| crystal | space group | case | method | remark | result |
|---|---|---|---|---|---|
| Li4NbO4 | I4/m | ε_biax = +3% in the (001) plane, all other strains zero | PET-OMat-S (machine-learned potential) | - | total energy per atom referenced to zero strain 10.34 meV atom⁻¹; direction-averaged in-plane stress σ_ip (positive for tension) 4.748 GPa |
| ordered Hf0.5Zr0.5NbO4 | P-4m2 | (001) biaxial strain, ε = -3% | PBE | - | total energy per atom referenced to zero strain 37.12 meV atom⁻¹; direction-averaged in-plane stress σ_ip (positive for tension) -17.96 GPa |
| InGaN2 | P-4m2 | +1.5% uniaxial strain along [001] | GFN1-xTB (tight binding) | - | total energy per atom referenced to zero strain 0.707 meV atom⁻¹; uniaxial tensile stress (negative in compression) 1.039 GPa |
| FePtNi6 | Pmm2 | ε_biax = -1.5% in the (001) plane, all other strains zero | MACE-MPA-0 (machine-learned potential) | - | total energy per atom referenced to zero strain 8.141 meV atom⁻¹; direction-averaged in-plane stress σ_ip (positive for tension) -7.755 GPa |
| K3B2Nb3O12 | P31m | ε_biax = +2.4% in the (0001) plane, all other strains zero | SevenNet-l3i5 (machine-learned potential) | - | total energy per atom referenced to zero strain 17.39 meV atom⁻¹; direction-averaged in-plane stress σ_ip (positive for tension) 7.982 GPa |
| NiSi2 | Fm-3m | (001) biaxial strain, ε = +1.5% | MACE-MPA-0 (machine-learned potential) | - | total energy per atom referenced to zero strain 3.420 meV atom⁻¹; direction-averaged in-plane stress σ_ip (positive for tension) 2.677 GPa |
| HfTi3O8 | P2/m | -1.5% biaxial strain in the (100) plane | SevenNet-0+D3(BJ) (machine-learned potential) | - | total energy per atom referenced to zero strain 4.083 meV atom⁻¹; direction-averaged in-plane stress σ_ip (positive for tension) -3.955 GPa |
| BN | P-6m2 | (0001) biaxial strain, ε = +2% | LDA | - | total energy per atom referenced to zero strain 23.24 meV atom⁻¹; direction-averaged in-plane stress σ_ip (positive for tension) 21.05 GPa |
| SnSb2Te4 | - | sheet, +2.4% biaxial strain in its plane | PBE | - | total energy per atom referenced to zero strain 7.089 meV atom⁻¹; average in-plane stress (tensile positive) 2.133 N/m |
| L12 Fe3Pt | - | ε_biax = +2% in the (001) plane, all other strains zero | CHGNet 0.3.0 (machine-learned potential) | - | total energy per atom referenced to zero strain 3.590 meV atom⁻¹; direction-averaged in-plane stress σ_ip (positive for tension) 3.119 GPa |
| ZrSnS2Se2 | - | two-dimensional crystal, both in-plane lattice constants changed by +0.5% | PBE | - | total energy per atom referenced to zero strain 0.392 meV atom⁻¹; average in-plane stress (tensile positive) 0.347 N/m |
| Cd5ZnS6 | R3 | (0001) biaxial strain, ε = -3% | MACE-MPA-0 (machine-learned potential) | - | total energy per atom referenced to zero strain 13.86 meV atom⁻¹; direction-averaged in-plane stress σ_ip (positive for tension) -3.026 GPa |
| InGaAlP3 | P3m1 | (0001) biaxial strain, ε = -1% | r²SCAN | - | total energy per atom referenced to zero strain 2.470 meV atom⁻¹; direction-averaged in-plane stress σ_ip (positive for tension) -1.816 GPa |
| ordered W0.5Mo0.5STe | P3m1 | +6.75% [1-100]/[0001] shear strain | PET-OMat-S+D3(BJ) (machine-learned potential) | - | total energy per atom referenced to zero strain 1.655 meV atom⁻¹; shear stress component -0.102 GPa |
| YScInN3 | P3m1 | -1.5% biaxial strain in the (0001) plane | PET-OMAD-S (machine-learned potential) | - | total energy per atom referenced to zero strain 7.250 meV atom⁻¹; direction-averaged in-plane stress σ_ip (positive for tension) -6.214 GPa |
| 10H-ZnS | - | (0001) biaxial strain, ε = -0.8% | Stillinger-Weber (force field) | - | total energy per atom referenced to zero strain 0.873 meV atom⁻¹; direction-averaged in-plane stress σ_ip (positive for tension) -0.929 GPa |
| ordered Ge0.375Si0.625 | Amm2 | -0.8% uniaxial strain parallel to [010] | LDA | - | total energy per atom referenced to zero strain 0.671 meV atom⁻¹; uniaxial tensile stress (negative in compression) -1.258 GPa |
| Ag7Cd | Cmmm | (010) biaxial strain, ε = +2% | PBEsol | doubtful | total energy per atom referenced to zero strain 4.277 meV atom⁻¹ |
| ordered Mg0.25Zn0.75S0.5Se0.5 | P3m1 | -1.5% uniaxial strain parallel to [0001] | PBE | - | total energy per atom referenced to zero strain 1.488 meV atom⁻¹; uniaxial tensile stress (negative in compression) -1.402 GPa |
| SrAgNiAs2 | I-4m2 | (001) biaxial strain, ε = -1% | MACE-MPA-0 (machine-learned potential) | - | total energy per atom referenced to zero strain 1.097 meV atom⁻¹; direction-averaged in-plane stress σ_ip (positive for tension) -0.886 GPa |
| 19H-SiC | P3m1 | +2% biaxial strain in the (10-10) plane, other dimensions held | PBE | - | total energy per atom referenced to zero strain 13.08 meV atom⁻¹; direction-averaged in-plane stress σ_ip (positive for tension) 10.32 GPa |
| Hf2Ti6CN3 | C2/m | -1.5% uniaxial strain along [100] | PET-MAD-S 1.6 (machine-learned potential) | - | total energy per atom referenced to zero strain 1.320 meV atom⁻¹; uniaxial tensile stress (negative in compression) -1.846 GPa |
| Sc2Ge2Se2S3 | P3m1 | (0001) biaxial strain, ε = -1% | PBEsol | doubtful: it includes the strain energy of another functional's geometry | total energy per atom referenced to zero strain -6.071 meV atom⁻¹ |
| rock-salt NbC | - | (001) biaxial strain, ε = +2.4% | MEAM (force field) | - | total energy per atom referenced to zero strain 22.64 meV atom⁻¹; direction-averaged in-plane stress σ_ip (positive for tension) 12.11 GPa |